Simulation summary

Crystal  Case  Functional  Remark  Result
Hf on Ti's site in amorphous TiSi  mean over sites  PBEsol on r²SCAN geometries  not checked against measurements; a learned potential made the glass; sites were chosen for an easy hop of the host's atom  solute–vacancy binding energy for an adjacent Ti vacancy (positive = attraction) 0.14 eV; ΔE‡ for the hop into a neighboring Ti vacancy 1.04 eV; Q − Q_self for the vacancy hop, with Ti as the self-diffusing atom (barrier difference less binding) -0.05 eV
Sb-for-Ti substitution in amorphous Ti35Al15N50  average over sites  r2SCAN meta-GGA  not checked against measurements; a learned potential made the glass; some hops don't start from their lowest state; only 1 site gave a value; sites were chosen for an easy hop of the host's atom  solute–vacancy binding energy for an adjacent Ti vacancy (positive = attraction) 0.31 eV; Q − Q_self for the vacancy hop, with Ti as the self-diffusing atom (barrier difference less binding) -0.48 eV
Pt on Ti's site in amorphous Ti42C17N41  mean over sites  PBEsol on r²SCAN geometries  not checked against measurements; a learned potential made the glass; some hops differ from the host atom's; only 2 sites gave a value; sites were chosen for an easy hop of the host's atom  solute–vacancy binding energy for an adjacent Ti vacancy (positive = attraction) 0.35 eV; Q − Q_self for the vacancy hop, with Ti as the self-diffusing atom (barrier difference less binding) -0.78 eV
In on Ti's site in amorphous Ti42C17N41  mean over sites  r2SCAN meta-GGA  not checked against measurements; a learned potential made the glass; some hops differ from the host atom's; sites were chosen for an easy hop of the host's atom  solute–vacancy binding energy for an adjacent Ti vacancy (positive = attraction) 0.47 eV
Zn-for-Ti substitution in amorphous TiN  average over sites  RPBE on r²SCAN geometries  not checked against measurements; a learned potential made the glass; only 2 sites gave a value; sites were chosen for an easy hop of the host's atom  solute–vacancy binding energy for an adjacent Ti vacancy (positive = attraction) -0.14 eV
Al on Ti's site in amorphous Ti42C17N41  mean over sites  PBEsol on r²SCAN geometries  not checked against measurements; a learned potential made the glass; only 2 sites gave a value; sites were chosen for an easy hop of the host's atom  solute–vacancy binding energy for an adjacent Ti vacancy (positive = attraction) 0.17 eV; Q − Q_self for the vacancy hop, with Ti as the self-diffusing atom (barrier difference less binding) -0.54 eV
Zn-for-Ti substitution in amorphous Ti42C17N41  average over sites  RPBE on r²SCAN geometries  not checked against measurements; a learned potential made the glass; some hops differ from the host atom's; sites were chosen for an easy hop of the host's atom  solute–vacancy binding energy for an adjacent Ti vacancy (positive = attraction) 0.22 eV